Computed values

a tetragonal WSi2(112) slab with one atom of its terminating Si plane replaced by Ti was studied in rev-vdW-DF2, where its Δz of Ti from the topmost clean-surface atoms (positive outward) equals 0.09 Å, its deviation of the titanium atom from the regular lattice position equals 0.11 Å, its nearest Ti–W separation equals 2.58 Å, its nearest Ti–Si separation equals 2.62 Å, its Bader charge on Ti equals 1.08 e and its max. host atom displacement equals 0.18 Å.

Ti substituting for one Al atom at a depth of 2.7 Å in Al-terminated γ-TiAl(110) (Miller indices refer to the four-atom cell) was studied in rev-vdW-DF2, where its Δz of Ti from the topmost clean-surface atoms (positive outward) equals -2.72 Å, its deviation of the titanium atom from the regular lattice position equals 0.01 Å, its nearest Ti–Al separation equals 2.78 Å, its interatomic distance between Ti and the closest other Ti equals 2.80 Å, its Bader charge on Ti equals 0.47 e and its max. host atom displacement equals 0.06 Å.

Within rev-vdW-DF2, the Ti_Co defect 3.0 Å beneath the Co/Si-terminated (100) surface of CoSi is found to have a Δz of Ti from the topmost clean-surface atoms (positive outward) of -2.83 Å, a deviation of the titanium atom from the regular lattice position of 0.22 Å, a nearest Ti–Co separation of 2.46 Å, a nearest Ti–Si separation of 2.49 Å, a Bader charge on Ti of 1.18 e and a max. host atom displacement of 0.43 Å.

Within rev-vdW-DF2, Ti in place of one Si atom in the top plane of the Si-terminated MnP-type RhSi(011) surface (lattice constants ordered b < a < c) is found to have a Δz of Ti from the topmost clean-surface atoms (positive outward) of 0.40 Å, a deviation of the titanium atom from the regular lattice position of 0.41 Å, a nearest Ti–Rh separation of 2.49 Å, a nearest Ti–Si separation of 2.73 Å, a Bader charge on Ti of 1.21 e and a max. host atom displacement of 0.15 Å.

Within rev-vdW-DF2, Ti in place of one Si atom in the top plane of the Si/Ti-terminated Ti5Si3(0001) surface is found to have a Δz of Ti from the topmost clean-surface atoms (positive outward) of 0.07 Å, a deviation of the titanium atom from the regular lattice position of 0.26 Å, an interatomic distance between Ti and the closest other Ti of 2.56 Å, a nearest Ti–Si separation of 2.85 Å, a Bader charge on Ti of -0.16 e and a max. host atom displacement of 0.44 Å.

Within rev-vdW-DF2, one Ti atom in Mo(110) (substitutional site, top surface layer) is found to have a Δz of Ti from the topmost clean-surface atoms (positive outward) of 0.07 Å, a deviation of the titanium atom from the regular lattice position of 0.08 Å, a nearest Ti–Mo separation of 2.72 Å, a Bader charge on Ti of 0.93 e and a max. host atom displacement of 0.05 Å.

Ti in place of one Ru atom 4.3 Å below the Al-terminated RuAl(100) surface was studied in rev-vdW-DF2, where its Δz of Ti from the topmost clean-surface atoms (positive outward) equals -4.24 Å, its deviation of the titanium atom from the regular lattice position equals 0.06 Å, its nearest Ti–Al separation equals 2.72 Å, its nearest Ti–Ru separation equals 2.73 Å, its Bader charge on Ti equals 1.09 e and its max. host atom displacement equals 0.25 Å.

Within rev-vdW-DF2, Ti_Si in CoSi2(111) (Si termination, depth 4.5 Å) is found to have a Δz of Ti from the topmost clean-surface atoms (positive outward) of -4.45 Å, a deviation of the titanium atom from the regular lattice position of 0.09 Å, a nearest Ti–Co separation of 2.36 Å, a nearest Ti–Si separation of 2.70 Å, a Bader charge on Ti of 1.24 e and a max. host atom displacement of 0.19 Å.

one Ti atom in Al(111) (substitutional site, top surface layer) was studied in rev-vdW-DF2, where its Δz of Ti from the topmost clean-surface atoms (positive outward) equals -0.15 Å, its deviation of the titanium atom from the regular lattice position equals 0.15 Å, its nearest Ti–Al separation equals 2.76 Å, its Bader charge on Ti equals 0.80 e and its max. host atom displacement equals 0.05 Å.

Within rev-vdW-DF2, substitutional Ti at the Mo site 1.5 Å below the Si-terminated Mo3Si(110) surface is found to have a Δz of Ti from the topmost clean-surface atoms (positive outward) of -1.49 Å, a deviation of the titanium atom from the regular lattice position of 0.04 Å, a nearest Ti–Mo separation of 2.43 Å, a nearest Ti–Si separation of 2.64 Å, a Bader charge on Ti of 1.04 e and a max. host atom displacement of 0.03 Å.

Within rev-vdW-DF2, Ti substituting for one Ru atom at a depth of 2.2 Å in Ru/Si-terminated RuSi(110) (CsCl structure) is found to have a Δz of Ti from the topmost clean-surface atoms (positive outward) of -1.87 Å, a deviation of the titanium atom from the regular lattice position of 0.33 Å, a nearest Ti–Ru separation of 2.47 Å, a nearest Ti–Si separation of 2.64 Å, a Bader charge on Ti of 1.22 e and a max. host atom displacement of 0.39 Å.

Within rev-vdW-DF2, Al/Rh-terminated RhAl(110) with one Rh atom 2.3 Å below the surface replaced by Ti is found to have a Δz of Ti from the topmost clean-surface atoms (positive outward) of -1.83 Å, a deviation of the titanium atom from the regular lattice position of 0.43 Å, a nearest Ti–Rh separation of 2.49 Å, a nearest Ti–Al separation of 2.71 Å, a Bader charge on Ti of 1.09 e and a max. host atom displacement of 0.42 Å.